First-principles data

compound & case & theory & remark & result \\
\hline
Si(111) with a monolayer of H (one on each outermost Si atom) & etch step (*Si)3SiH + I(g) → (*Si)3Si• + HI(g) (I• taking H), 1.15 nm² surface cell & transition-state theory on HSE06-D3(BJ)//r2SCAN+rVV10 with a ωB97M-V cluster correction & r2SCAN+rVV10 missed its lab check on barriers; semilocal DFT tends to lower or remove radicals' barriers; the products lie above the transition state; the saddle may be that of another motion & base-10 logarithm of the first-order rate constant in s⁻¹ for reaction of the adsorbed reactant at 25 °C 8.4; base-10 logarithm of the first-order rate constant in s⁻¹ for reaction of the adsorbed reactant at 250 °C 10.9; base-10 logarithm of the first-order rate constant in s⁻¹ for reaction of the adsorbed reactant at 600 °C 12.3 \\
otherwise bare Si$_{0.5}$Ge$_{0.5}$(001)-2×1 surface, biaxially strained by −2.0% to match the in-plane lattice of Si & reaction PH* → P* + H* (decomposition of an adsorbed fragment; the group's H moves to a surface Si atom that is two bonds from its site) bridging the two atoms of one dimer (Si and Si), 2.36 nm² surface cell & transition-state theory on HSE06-D3(BJ)//r2SCAN+rVV10 & r2SCAN+rVV10 missed its lab check on barriers; one random arrangement of the alloy; the path was followed in a higher electronic state & log10 k (k in s⁻¹) at 400 °C 4.3; log10 k (k in s⁻¹) at 600 °C 6.3; log10 k (k in s⁻¹) at 800 °C 7.5; log10 k (k in s⁻¹) at 1000 °C 8.4 \\
amorphous SiO$_2$ with an areal OH density of 4.1 groups/nm² & reaction O-H* + (O)2WCl3* → (O)3WCl2* + HCl (later ligand exchange; following O-H* + WCl5 → O-WCl4* + HCl and then O-H* + O-WCl4* → (O)2WCl3* + HCl; the grafted W is bonded to two O of the surface), 1.45 nm² surface cell & transition-state theory on HSE06-D3(BJ)//r2SCAN+rVV10 & r2SCAN+rVV10 missed its lab check on barriers; may be largely strain; one patch of a glass that a learned potential made & log10 k (k in s⁻¹) at 100 °C -3.7; log10 k (k in s⁻¹) at 200 °C -0.3; log10 k (k in s⁻¹) at 300 °C 1.9; log10 k (k in s⁻¹) at 400 °C 3.4 \\